First-principles data

compound	system	theory	remark	result
substitutional tungsten (W_Ga) near the interface in an amorphous HfO$_2$-on-InGa$_3$Zn$_2$O$_8$ stack, both layers amorphous	distance to interface 2 = 0.9 Å, in a-InGa$_3$Zn$_2$O$_8$, O coordination number 4	hybrid DFT (HSE06)	one site in one model; one charge is only metastable; a charge may be bound only by the small cell; includes rebonding	vertical level above valence band of amorphous InGa3Zn2O8 (charge -1 to 0) 2.86 eV; relaxation energy after the vertical transition (charge -1 to 0) 1.34 eV; mass-weighted displacement ΔQ between the charge states (0/-1) 5.5 amu^½ Å
substitutional nitrogen (N_O) near the interface in an amorphous Al$_2$O$_3$-on-InGa$_3$Zn$_2$O$_8$ stack, both layers amorphous	0.2 Å from interface 1 in a-InGa$_3$Zn$_2$O$_8$, coordinated by 1 Al, 1 Ga and 1 Zn	hybrid DFT (HSE06)	one site in one model; the glass itself may hold the carrier; this method missed its lab check; includes rebonding	vertical level above valence band of amorphous InGa3Zn2O8 (charge 0 to -1) 3.73 eV; relaxation energy after the vertical transition (charge 0 to -1) 1.29 eV; vertical level above valence band of amorphous InGa3Zn2O8 (charge -1 to 0) 0.91 eV; relaxation energy after the vertical transition (charge -1 to 0) 1.53 eV; mass-weighted displacement ΔQ between the charge states (0/-1) 5.5 amu^½ Å